formula & symmetry & functional & CBM effective mass [m0] \\
\hline
Mg$_3$CaF$_8$ & Pm$\bar{3}$m & LDA & 0.50 \\